When PtSeTe in P3m1 (ordered P3m1 structure with 100% unlike-atom pairs) is calculated with r²SCAN+D3(BJ), the density is 9.907 g/cm³ and the mean distance to the nearest neighbour is 2.604 Å. When SrMnAsBi in I4/mmm is calculated with DFT (PBE), the density is 6.634 g/cm³, the mean distance to the nearest neighbour is 2.917 Å, the lattice constant a is 4.387 Å, the lattice constant c is 22.19 Å and the mean distance from the Sr site to its 12 nearest neighbours is 3.494 Å. We ran DFT (PBEsol) on CuCoNi in I4mm and found that its density is 9.372 g/cm³, its mean distance to the nearest neighbour is 2.425 Å, its lattice constant a is 2.461 Å, its lattice constant c is 10.60 Å and its mean distance from the Cu site to its 12 nearest neighbours is 2.498 Å. We ran PBE+D3(BJ) on AlBNSb in P-6m2 and found that its density is 3.765 g/cm³, its mean distance to the nearest neighbour is 2.004 Å, its lattice constant a is 3.470 Å, its lattice constant c is 7.338 Å and its mean distance from the Sb site to its 3 nearest neighbours is 2.004 Å. When cubic Cs<sub>3</sub>Sb (uniaxial strain ε = -3% along [110]) is calculated with DFT (PBE), the density is 4.298 g/cm³, the mean distance to the nearest neighbour is 4.004 Å, the shortest distance from Cs to its first shell of neighbours is 4.001 Å, the longest distance from Cs to its first shell of neighbours is 4.059 Å and the mean transverse strain is 1.096 %. Experimentally, unstrained Cs3Sb (cubic, Fm-3m) has a density of 4.4 g/cm³. We ran DFT (PBEsol) on MnCr<sub>2</sub>O<sub>4</sub> in F-43m and found that its density is 5.055 g/cm³, its mean distance to the nearest neighbour is 1.989 Å, its lattice constant a is 8.368 Å and its mean distance from the Cr site to its 6 nearest neighbours is 1.988 Å. In experiments on MnCr2O4 (phase not stated), the density is 4.97 g/cm³ (293 K, cubic). When MgO in F-43m is calculated with DFT (PBEsol), the density is 2.798 g/cm³, the mean distance to the nearest neighbour is 1.981 Å, the lattice constant a is 4.574 Å and the mean distance from the Mg site to its 4 nearest neighbours is 1.981 Å. Measurements on MgO (periclase, Fm-3m) find a density of 3.56 g/cm³ (listed as specific gravity). We ran DFT (PBEsol) on ZrSnO<sub>4</sub> in P-4m2 and found that its density is 6.672 g/cm³, its mean distance to the nearest neighbour is 2.047 Å, its lattice constant a is 3.577 Å, its lattice constant c is 5.329 Å and its mean distance from the Sn site to its 8 nearest neighbours is 2.251 Å. We ran DFT (PBEsol) on B20 MnGe (+1.5% (001) biaxial strain) and found that its density is 8.083 g/cm³, its mean distance to the nearest neighbour is 2.399 Å, its shortest distance from Ge to its first shell of neighbours is 2.399 Å, its longest distance from Ge to its first shell of neighbours is 2.936 Å and its strain normal to the (001) plane is -0.859 %. When LaYO<sub>3</sub> in R-3c is calculated with DFT (r2SCAN), the density is 5.931 g/cm³, the mean distance to the nearest neighbour is 2.259 Å, the lattice constant a is 6.052 Å, the lattice constant c is 14.61 Å and the mean distance from the Y site to its 6 nearest neighbours is 2.246 Å. We ran DFT (PBE) on IrNi3Si4 in Pmc21 and found that its density is 7.742 g/cm³, its mean distance to the nearest neighbour is 2.317 Å, its lattice constant a is 3.385 Å, its lattice constant b is 11.61 Å, its lattice constant c is 5.249 Å and its mean distance from the Ir site to its 10 nearest neighbours is 2.569 Å. When FeCo<sub>3</sub>GeSi<sub>3</sub> in R3 is calculated with DFT (PBE), the density is 7.137 g/cm³, the mean distance to the nearest neighbour is 2.322 Å, the lattice constant a is 6.336 Å, the lattice constant c is 7.820 Å and the mean distance from the Fe site to its 13 nearest neighbours is 2.570 Å. When SnZn<sub>3</sub>S<sub>4</sub> in Pm is calculated with rev-vdW-DF2, the density is 3.814 g/cm³, the mean distance to the nearest neighbour is 2.325 Å, the lattice constant a is 5.286 Å, the lattice constant b is 3.823 Å, the lattice constant c is 9.774 Å and the β of the conventional cell is 102.4 °. We ran DFT (PBEsol) on NaFeHf<sub>2</sub>O<sub>6</sub> in I-42m (remark: not the ground state) and found that its density is 7.379 g/cm³, its mean distance to the nearest neighbour is 2.106 Å, its lattice constant a is 5.443 Å, its lattice constant c is 8.080 Å and its mean distance from the Fe site to its 4 nearest neighbours is 2.051 Å. When Li<sub>6</sub>LaYP<sub>4</sub> in P2/m is calculated with DFT (PBE), the density is 3.216 g/cm³, the mean distance to the nearest neighbour is 2.578 Å, the lattice constant a is 6.742 Å, the lattice constant b is 4.172 Å, the lattice constant c is 7.221 Å and the β of the conventional cell is 90.05 °. We ran DFT (PBEsol) on AgLiNb<sub>2</sub>O<sub>6</sub> in R3 and found that its density is 5.762 g/cm³, its mean distance to the nearest neighbour is 1.959 Å, its lattice constant a is 5.338 Å, its lattice constant c is 13.89 Å and its mean distance from the Ag site to its 6 nearest neighbours is 2.496 Å. When rocksalt InN is calculated with DFT (PBE), the density is 8.182 g/cm³, the mean distance to the nearest neighbour is 2.356 Å, the lattice constant a is 4.711 Å and the shortest distance from In to another atom is 2.356 Å. Experiment gives InN (P63mc) a density of 6.81 g/cm³ (298 K). We ran DFT (PBEsol) on Sr<sub>2</sub>HfTiO<sub>6</sub> in P4/mmm and found that its density is 6.437 g/cm³, its mean distance to the nearest neighbour is 2.130 Å, its lattice constant a is 4.015 Å, its lattice constant c is 7.962 Å and its mean distance from the Hf site to its 6 nearest neighbours is 2.028 Å. We ran DFT (PBE) on PbGe<sub>11</sub> in P3m1 and found that its density is 5.499 g/cm³, its mean distance to the nearest neighbour is 2.525 Å, its lattice constant a is 4.126 Å, its lattice constant c is 20.61 Å and its mean distance from the Pb site to its 4 nearest neighbours is 2.696 Å. When Ga<sub>2</sub>BSb<sub>3</sub> in P3m1 is calculated with DFT (PBEsol), the density is 5.747 g/cm³, the mean distance to the nearest neighbour is 2.454 Å, the lattice constant a is 4.107 Å, the lattice constant c is 10.20 Å and the mean distance from the B site to its 4 nearest neighbours is 2.415 Å. When pyrochlore Lu2Ti2O7 in Fd-3m is calculated with DFT (PBEsol), the density is 7.468 g/cm³, the mean distance to the nearest neighbour is 2.004 Å, the lattice constant a is 9.973 Å and the mean distance from the Lu site to its 8 nearest neighbours is 2.361 Å. Experiment gives it a density of 7290 kg/m³ and a = 10.011 Å. We ran DFT (PBEsol) on PbSnSSe in R3m and found that its density is 6.995 g/cm³, its mean distance to the nearest neighbour is 2.915 Å, its lattice constant a is 8.367 Å and its lattice constant c is 20.53 Å. We ran DFT (PBE) on KAu<sub>3</sub>O<sub>2</sub> in P-3m1 (remark: doubtful) and found that its density is 7.254 g/cm³. We ran DFT (PBEsol) on Fe<sub>3</sub>Ga in I4/mmm (remark: not the ground state) and found that its density is 8.643 g/cm³, its mean distance to the nearest neighbour is 2.468 Å, its lattice constant a is 3.490 Å, its lattice constant c is 7.483 Å and its mean distance from the Fe site to its 12 nearest neighbours is 2.528 Å.